Si(100)-2×1:H, with a single H on every dimer atom, reaction BCl3 → BCl2* + Cl* (opening one of the surface's Si-Si bonds), 1.18 nm² periodic slab model; rev-vdW-DF2//r2SCAN+rVV10 (remark: r2SCAN+rVV10 missed its lab check on barriers); activation energy E_a referenced to the adsorbed state: 1.72 eV; TS energy relative to separated reactants: 1.46 eV
amorphous TiO2 with 4.1 OH per nm², reaction C2H3O2* + H2 → AcOH + H* at a full inhibitor layer of acetic acid (bound by AcOH + OH* → C2H3O2* + H2O; 4.1 per nm²), 1.46 nm² cell; ωB97M-V//r2SCAN+rVV10 (remark: r2SCAN+rVV10 missed its lab check on layers' densities and losses; a higher saddle may lie on the way; one patch of a glass that a learned potential made); activation energy E_a referenced to the adsorbed state: 1.95 eV; TS energy relative to separated reactants: 1.86 eV